Task: estimate the RPBE//rev-vdW-DF2 result for the reaction Ni(iPr-amd)2* → Ni(CH3CH(CH2)NC(CH3)NCH(CH3)CH3)(iPr-amd)* + H* on Al/Ni-terminated NiAl(110) precovered with 21.9 Ni per nm² (1.64 nm² cell, iPr-amd: N,N'-diisopropylacetamidinate) (remark: may include the slab's own magnetism; the barrier may be far too high, as the path may not begin at the reactant's lowest pose).
Answer: reaction barrier measured from the adsorbed reactant 1.28 eV

Task: estimate the r²SCAN+rVV10//rev-vdW-DF2 result for splitting of Rh(C2H4)2* into co-products Rh(C2H4)* and C2H4* on the (211) face of rhodium (remark: the same calculation in rev-vdW-DF2 missed its lab check; a pose with a barely broken bond is lower; the barrier may be too low, as DFT didn't follow the whole path; an earlier saddle may be higher; the slab's lower magnetic state isn't used).
Answer: reaction barrier measured from the adsorbed reactant 0.39 eV

Task: estimate the r²SCAN+rVV10//rev-vdW-DF2 result for the reaction (CH3)3CNH* → (CH3)3CN* + H* on Si-terminated tetragonal MoSi2(112) (remark: the same calculation in rev-vdW-DF2 missed its lab check).
Answer: reaction barrier measured from the adsorbed reactant 1.50 eV

Task: estimate the rev-vdW-DF2 result for the reaction dmpd* → CH3C(CH2)CC(CH2)CH3* + H* on Ru(10-11) (dmpd: 2,4-dimethylpentadienyl) (remark: this method missed its lab check).
Answer: reaction barrier measured from the adsorbed reactant 0.29 eV

Task: estimate the optB88-vdW//rev-vdW-DF2 result for the surface reaction CH3CH2C_ads → CH3CHC_ads + H_ads on single-crystal Mo(110) (remark: the same calculation in rev-vdW-DF2 missed its lab check).
Answer: reaction barrier measured from the adsorbed reactant 0.46 eV

Task: estimate the RPBE//rev-vdW-DF2 result for B–H bond cleavage in adsorbed BH on Ir(111), leaving B* and H*.
Answer: reaction barrier measured from the adsorbed reactant 0.50 eV

Q: What does rev-vdW-DF2 give for the reaction Ta(NH)* → TaN* + H* on N-terminated ε-TaN(10-11) (remark: this method missed its lab check)?
A: The reaction barrier measured from the adsorbed reactant is 0.90 eV.

Q: What does rev-vdW-DF2 give for bromine transfer from HfNBr* to the Hf/N-terminated HfN(100) surface to give HfN* and Br* (remark: this method missed its lab check; the program warned about an electronic state)?
A: The reaction barrier measured from the adsorbed reactant is 0.52 eV.

Task: estimate the rev-vdW-DF2 result for loss of one Br atom from adsorbed SiBr2I to the surface, forming SiBrI* and Br*, on Si-terminated TaSi2(10-12) (remark: this method missed its lab check).
Answer: reaction barrier measured from the adsorbed reactant 0.26 eV

Task: estimate the RPBE//rev-vdW-DF2 result for loss of one Cl atom from adsorbed SiClF to the surface, forming SiF* and Cl*, on Si-terminated Mo5Si3(110).
Answer: reaction barrier measured from the adsorbed reactant 0.99 eV

Q: What does optB88-vdW//rev-vdW-DF2 give for the surface reaction CHCHCCCHCH(a) → CHCHCCCH(a) + CH(a) over Si-terminated IrSi(011) (axes b < a < c) (remark: the same calculation in rev-vdW-DF2 missed its lab check)?
A: The reaction barrier measured from the adsorbed reactant is 2.03 eV.

Task: estimate the optB88-vdW//rev-vdW-DF2 result for the surface reaction CH3N(CH2)CH3_ads → CH3N(CH2)CH2_ads + H_ads on single-crystal Ni(111) (remark: the same calculation in rev-vdW-DF2 missed its lab check).
Answer: reaction barrier measured from the adsorbed reactant 0.90 eV

Task: estimate the r²SCAN+rVV10//rev-vdW-DF2 result for the reaction Ti(N(CH3)2)2(NH2)Cl* → Ti(N(CH3)2)2(NH)Cl* + H* on N/Ti-terminated TiN(100) (remark: the same calculation in rev-vdW-DF2 missed its lab check).
Answer: reaction barrier measured from the adsorbed reactant 1.19 eV

Task: estimate the rev-vdW-DF2 result for the surface reaction NH2N_ads → NHN_ads + H_ads on single-crystal Cu(111) (remark: this method missed its lab check).
Answer: reaction barrier measured from the adsorbed reactant 1.29 eV

Q: What does r²SCAN+rVV10//rev-vdW-DF2 give for dissociation of adsorbed CH3CHNCH3 into adsorbed CH3CNCH3 and an adsorbed H atom on Si-terminated MnP-type RhSi(011) (axes b < a < c) (remark: the same calculation in rev-vdW-DF2 missed its lab check)?
A: The reaction barrier measured from the adsorbed reactant is 0.73 eV and the TS energy vs. gas-phase reactant is -1.05 eV.

Task: estimate the rev-vdW-DF2 result for the surface reaction MoO(NH2)(OH)(ads) → MoO(NH)(OH)(ads) + H(ads) on the Mo/N-terminated (001) plane of β-Mo2N (remark: this method missed its lab check; the program warned about an electronic state).
Answer: reaction barrier measured from the adsorbed reactant 1.41 eV